amorphous InZnO_x (In/Zn = 1/5), Zn atom (bonded to 4 O; 3.36 Å from the defect) at interstitial H (charge -1; as H on metal; nearest metals Zn at 1.6 Å, In at 2.1 Å, Zn at 2.6 Å, Zn at 3.2 Å and Zn at 3.2 Å) / r²SCAN (remark: not checked against measurements; a learned potential made the glass; usually not the lowest form at this charge; without the cell's charged background, about 0.2 eV higher per unit of positive charge; with the core hole its sign may differ) / Zn 1s binding energy shift without final-state effects, relative to the Zn average in the defect-free film: 0.01 eV / initial-state contribution to the Zn 1s binding energy shift, referenced to the same atom with no defect present: -0.06 eV
wurtzite GaN (#186), F–vacancy complex (F_N–V_Ga), charge +2, spin 3/2, about Cs symmetry, nucleus: Ga with 4 N at 1.93 to 1.94 Å, 1.93 Å from the atom with the most spin / DD-PBE0 on HSE06 geometries (remark: a state with opposed spins is lower; the ground state is unsure; the isotropic part lacks core polarization) / gallium-69 contact hyperfine constant: -34.3 MHz / ⁶⁹Ga anisotropic hyperfine parameter b (A∥ = a + 2b): -0.37 MHz
an isolated pair of neutral I and Hf atoms, lowest electronic state found, head-on collision, by centre-of-mass energy / scalar-relativistic MP2 (remark: not checked against measurements) / closest-approach distance at 300 eV: 0.996 Å / closest-approach distance at 1000 eV: 0.743 Å
ion-pair production in the gas phase (e + PH2 → PH⁺ + H⁻ + e) / B2GP-PLYP-D3(BJ)//ωB97X-D3(BJ) (remark: not checked against measurements) / thermodynamic energy threshold E_thr at 0 K: 12.74 eV
the reaction Mo(s) + MoI4(g) → 2 MoI2(s) / RPBE//rev-vdW-DF2 (remark: this method missed its lab check, putting depositions too far uphill) / reaction energy (electronic): -1.06 eV / reaction free energy ΔG(T = 200 °C, p_i = 1 bar for each gas): 0.14 eV / reaction free energy ΔG(T = 300 °C, p_i = 1 bar for each gas): 0.38 eV / reaction free energy ΔG(T = 400 °C, p_i = 1 bar for each gas): 0.61 eV
amorphous HfO2 with 6.7 OH per nm², reaction O-[C4H12NSi]* + HfCp(OMe)3 → O-Hf(C5H5)(OMe)2* + [C4H12NSi]OMe (HfCp(OMe)3 = (cyclopentadienyl)trimethoxohafnium) at a full inhibitor layer of bis(dimethylamino)dimethylsilane (bound by SiMe2(NMe2)2 + H* → SiC4H12N* + C2H7N; 1.7 per nm²), 1.19 nm² cell, gas at 10 Pa / transition-state theory on ωB97M-V//r2SCAN+rVV10 (remark: not checked against measurements; no saddle was found; one patch of a glass that a learned potential made; the products lie above the transition state; with estimated vibrations) / log10 of the net rate per site in s⁻¹ at 150 °C, for this reaction in the absence of competing ones: -4.7 / log10 of the net rate per site in s⁻¹ at 250 °C, for this reaction in the absence of competing ones: -5.2 / log10 of the net rate per site in s⁻¹ at 350 °C, for this reaction in the absence of competing ones: -5.6
gas-phase dissociative ionization e⁻ + V(O)Me → VMe⁺ + O + 2 e⁻ / r2SCAN-D4//ωB97X-D3(BJ) (remark: not checked against measurements; a structure keeps a stray imaginary mode) / thermodynamic energy threshold E_thr at 0 K: 13.54 eV
a-SiO2 (4.1 OH/nm²), band of the O-H stretch of hydrogen-bonded OH bonded to Si (the lower in wavenumber of 2 such; one mode per cell) at the reacting site before the step O-H* + SiMe2(NMe2)2 → O-SiMe(NMe2)2* + CH4, supercell cross-section 1.5 nm² / r2SCAN+rVV10 (remark: not checked against measurements; one small patch, and a learned potential made the glass) / infrared intensity per cell for polarization perpendicular to the surface: 0.1 km/mol
isolated neutral Ti–Sn diatomic system, for the lowest-energy unrestricted determinant found / scalar-relativistic r2SCAN / number of spin-up minus spin-down electrons with the atoms 1.2 Å apart: 2 / number of spin-up minus spin-down electrons with the atoms 1.3 Å apart: 2 / number of spin-up minus spin-down electrons with the atoms 1.4 Å apart: 2 / number of spin-up minus spin-down electrons with the atoms 1.5 Å apart: 2 / number of spin-up minus spin-down electrons with the atoms 1.6 Å apart: 2 / number of spin-up minus spin-down electrons with the atoms 1.8 Å apart: 2
solid ZnO (P63mc), etch reaction ZnO(s) + 2 HCOOH(g) → Zn(HCOO)2(g) + H2O(g) / RPBE//r2SCAN+rVV10 (remark: only r2SCAN+rVV10 has a lab check's verdict) / overall reaction energy per removed atom: 0.20 eV
wurtzite GaN with titanium substituted on 18.8% of cation sites and a compensating cation-vacancy concentration of 6.25% of cation sites, unstressed single-domain crystal, disorder represented by a single Ga36Ti9N48 quasirandom cell / HSE (remark: not checked against measurements) / stiffness tensor element c11: 299 GPa / stiffness tensor element c12: 126 GPa / stiffness tensor element c13: 99 GPa / stiffness tensor element c33: 300 GPa / stiffness tensor element c44: 83 GPa
chlorine incorporated in place of oxygen in an amorphous InGaZnO4 network quenched at 3 kelvin per picosecond, replacing O that had bonds to Zn (2.02 and 2.10 Å) and In (2.07 and 2.12 Å), n-type limit (E_F at CBM), ½Cl2 and ½O2 reservoirs / HISS (remark: a learned potential made the glass; not checked against measurements; one site in one model; the ion has left its site, so it's more like an interstitial near a neutral vacancy; includes a lasting rearrangement of the glass) / charged-state formation energy (q = -1): 3.20 eV
reaction Ir(cyclo[CCH2CH2CHCHCH2CH2CH])* → Ir* + cyclo[CCH2CH2CHCHCH2CH2CH]* on Ir(111) precovered with 3.9 O per nm², cell cross-section 1.03 nm^2 / rev-vdW-DF2 (remark: this method puts whole depositions too far uphill) / ΔE_r (each adsorbed species calculated separately): 0.65 eV
(0001)-oriented 4H-SiC with a single OH attached to every outermost silicon atom, Hf atom (bonded to 4 O, and to 3 O of the surface) of intact adsorbed Hf(OMe)4, adsorption density 1.02 nm⁻² / PBEsol ΔSCF on r2SCAN+rVV10 geometries (remark: its lab check passed, but had no case like this; an idealized termination; its calibration, in a metal, may not carry over; less sure for a transition metal in a compound) / Hf 4f7/2 XPS binding energy referred to the vacuum level of the surface before adsorption and calibrated to a single measured peak: 20.62 eV
the aqueous cleavage of the Ga-P bond of Ga(OH)2(H2O)-PH2 (a cluster model of GaP) by OH⁻, 3 further explicit waters, etchant at 1 mol/L, an alternative to the lowest path found, hydrolysis / DLPNO-CCSD(T)/CBS//B3LYP-D4 plus ωB97M-V/SMD solvation (remark: this method missed its lab check; the metal has fewer neighbors than in many solids, so may react far more easily than its film; the metal may hold too few waters; ωB97M-V's barriers on metals are below measured ones) / largest free energy barrier at 25 °C measured from the reactants or any preceding minimum: 109.0 kJ mol⁻¹
Al8Mo3 (#12), Mo on the Al site (Mo_Al), Al 4i site having Mo as its 1NN at 2.55 Å, cell setting with β = 101° / r²SCAN / Ω_rel (supercell size: 220 sites): 3.1 Å^3 / distance from the point-defect atom to the closest molybdenum atom: 2.57 Å
bare Cu(111), NH3 adsorbed on a full inhibitor layer of acetic acid (bound by AcOH → C2H3O2* + ½ H2; 6.7 per nm²), 1.48 nm² cell, gas at 10 Pa / transition-state theory on optB88-vdW//r2SCAN+rVV10 (remark: r2SCAN+rVV10 missed its lab check on layers' densities and losses; includes a rearrangement of the surface) / log10 of the equilibrium fractional coverage by the intact molecule at 250 °C, ignoring reactions: -10.3
methyl-terminated OSG (SiCOH) with Me/Si ≈ 0.33 (Si30C10O55H30 cell), one Ne atom, site of lowest insertion energy in one supercell, nearest atom of the unperturbed glass 2.94 Å from its center, tightest contact Ne–H 2.95 Å, thermal motion neglected / r2SCAN+rVV10 (remark: the glass is a bond-switching model) / Ne Bader charge: -0.01 e / largest single-atom displacement of the glass network: 0.07 Å / strain energy E_strain of the host glass: 0.00 eV
the reaction cyclo[C(CHCH2)CHCHCHCHCH]* + O* → cyclo[C(CHCH)CHCHCHCHCH]* + OH* on Mo(321) / rev-vdW-DF2 (remark: not checked against measurements) / ΔE_r (each adsorbed species calculated separately): 0.54 eV
t-phase Hf0.5Zr0.5O2 (space group P42/nmc) with 6.25 cation% Ge, -1% biaxial strain relative to the polar phase's (111) plane, lowest-energy orientation for this phase, one Hf15Zr15Ge2O64 SQS cell / r2SCAN+rVV10 (remark: the tetragonal cell is distorted, and is tetragonal only on average) / volume per cation: 33.54 Å^3 / (σ_xx + σ_yy)/2 with z along the plane normal, tensile positive: 0.6 GPa
amorphous GaZnO_x (Ga/Zn = 5/1), O atom (bonded to 3 Ga at 1.84 to 1.94 Å), pristine structure from quench run 2 / HSE06 on r2SCAN geometries (remark: such values missed their lab check; a learned potential made the glass) / oxygen-17 quadrupolar coupling C_Q: 4.60 MHz
wz-AlN:Mg,Hf with 8.33% Mg and 8.33% Hf as percentages of all cation sites, (0001) film, biaxial strain ε = -1%, one quasi-random cation arrangement in an Al40Mg4Hf4N48 cell / r²SCAN (remark: the same calculation in HSE06 missed its lab check) / theoretical bandgap energy (counting any defect levels): 3.2 eV
bixbyite In2O3 (#206), Fe interstitial (Fe_i) / DD-RSH-CAM (remark: a lower state may be missing; this method missed its lab check on levels) / no-phonon line energy for hole trapping by the defect in charge state +2: 2.62 eV / Franck–Condon shift for hole capture at charge +2: 1.50 eV / mean energy of the phonons coupled to hole capture by a centre of charge +2: 52 meV / lower bound on the Huang–Rhys factor S for hole capture in charge state +2: 28.8 / classical NMP hole-capture barrier (initial charge state +2): 0.21 eV / emission peak energy for radiative hole capture in charge state +2: 1.12 eV
the reaction Si3H8* → SiH3SiH2SiH2* + H* on Si-terminated tetragonal MoSi2(112) precovered with 12.1 O per nm², 1.24 nm² cell / r2SCAN+rVV10//rev-vdW-DF2 (remark: the same calculation in rev-vdW-DF2 missed its lab check on clean surfaces' barriers; the surface itself rearranges; the layer has a lower arrangement that the search missed; may include a further rebuilding of the surface; the saddle is mainly another motion than the bond's breaking) / activation energy from the adsorbed reactant: 0.65 eV / E_a,rev (from separately adsorbed products): 1.07 eV
Ta2N (#164), randomly placed Cl atoms on N sites, 6.1 defects per 100 lattice sites, i.e. 18% of the N sublattice / GGA-PBEsol (remark: many defects may have changed form on relaxing; not fully relaxed) / rms displacement u_rms of atoms from their lattice sites: 0.22 Å / largest principal strain against the perfect crystal at equal volume (in any cell, uncertain by up to 2 points): 1.5 %
formation of [Fe(C2H4N4)(OH)(H2O)4]²⁺ from [Fe(H2O)6]³⁺ and C2H3N4⁻ in aqueous solution with release of H2O, ligand, in any protonation state: 3-amino-1,2,4-triazole / r2SCAN-D4/SMD//B3LYP-D4 with no outer waters (remark: the same calculation in ωB97M-V/SMD missed its lab check; the method's mean absolute error on like measurements is 8.8 log units) / base-10 logarithm of the binding constant K at 25 °C: 30.5
β-Si3N4(0001) slab terminated by 6.0 NH2 and 6.0 NH per square nanometer of surface, Zr atom (in Cl2H2NZr; bonded to N and 2 Cl, and to 4 N of the surface) of the adsorbed product of the step N-ZrCl3* + NH3 → N-ZrCl2(NH2)* + HCl (earlier: ZrCl4 binds at N-H and loses Cl as HCl), adsorption density 0.67 nm⁻² / HSE06 ΔSCF on r2SCAN+rVV10 geometries (remark: its lab check passed, but had no case like this; its calibration, in a metal, may not carry over; the product may have lower forms; less sure for a transition metal in a compound) / Zr 3d5/2 XPS binding energy referred to the vacuum level of the surface before adsorption and calibrated to a single measured peak: 184.95 eV
single Mo atom on free-standing ML 1T-ZrS2 with a top-bottom S vacancy pair at the shortest possible separation / rev-vdW-DF2 on r2SCAN+rVV10 geometries (remark: the same calculation in r2SCAN+rVV10 missed its lab check; may not be converged; includes a lasting relaxation of the sheet; the empty opening is metastable) / energy at the top of the pass-through barrier, relative to the atom far from the sheet: -3.42 eV / energy of the penetration transition state referenced to the adatom on the pristine sheet: 1.20 eV
Co interstitial in a-Al2O3, charge state -1, E_F at midgap, averaged over the lowest-energy site of each cell / HSE06 on r2SCAN geometries (remark: not checked against measurements; a learned potential made the glass; the glass settled further in some cells) / solution energy relative to a free Co atom: 0.84 eV
2H-WSe2, N–Nb complex (N_Se–Nb_W), 2H polytype, at the measured lattice, charge 0, Cs symmetry, local vibrational mode: the highest of 3 / r²SCAN / fraction of the mode's kinetic energy localized on the defect's N atom: 0.95 / fractional contribution to the mode kinetic energy from a W neighbour 1.98 Å away from the N of the defect: 0.02 / inclination to the c axis of the motion of the nitrogen atom in the defect: 42 °
one Ar atom on free-standing monolayer h-BN with a four-atom hole (one N and its three neighbours) whose 6 rim atoms are replaced by O / r2SCAN+rVV10 (remark: r2SCAN+rVV10 missed its lab check on the few such cases measured) / ΔE_TS for permeation (vs. free gas): 1.28 eV / physisorption energy (negative if bound): -0.132 eV / E_a for membrane permeation (from the physisorbed state): 1.41 eV
C2H2 adsorbed on Ru(0001), with a quarter layer of O in hcp hollows (2×2), coverage 0.99 per nm², intact / rev-vdW-DF2 / length of the shortest adsorbate-to-surface C-Ru bond: 2.04 Å